Calculated properties

According to LDA, a two-dimensional (2D) nanosheet of tantalum disulphide (#166) (1 layer) has a density of states N(E) averaged over approximately E_F ± 0.2 eV of 0.503 states/eV per atom.

At the rSCAN level, ordered Sn0.75Si0.25 (#115) shows a volume per atom of 24.6 Å³ per atom.

At the PBEsol level, δ-NbNi3 shows a theoretical energy band gap of 0.00 eV.

According to PBEsol, a neutral scandium monovacancy (site 2 of 3) in GaSc5N6 (#187) (36-atom cell) has a highest spin magnetic moment among all atomic sites of 0.176 μ_B.

According to PBEsol, Ba3Al2Si2(100) (#71) (10.6 Å film) has a surface energy γ of 0.88 J/m2.

According to PBEsol, FeNiB (#46) has a ΔH_f of -0.30 eV atom⁻¹.

According to RPBE, a gallium-for-aluminum substitution in CaAl2Si2 (#164) (16.7% Ga) has a density of states N(E) averaged over approximately E_F ± 0.4 eV of 0.144 states/eV per atom.

At the LDA level, a neutral Ga vacancy in Ga3PO7 (R3m) (33-atom cell, from the pure elements) shows a defect formation energy of 10.87 eV.

At the revTPSS level, the (100) surface of SnGeO4 (Cmmm) (12.9 Å film) (remark: doubtful: it includes the strain energy of another functional's geometry) shows a surface energy γ of 1.13 J/m2.

At the LDA level, YAgSe2 (#156) shows a theoretical lowest direct bandgap of 1.482 eV.

At the PET-OMat-S (machine-learned potential) level, B2 W0.5Mo0.5 (#221) shows a volume per atom of 16.0 Å³ per atom.

At the PBEsol level, a neutral C interstitial in NbS (P-3m1) (36-atom cell, Nb-rich) shows a defect formation energy of 3.14 eV.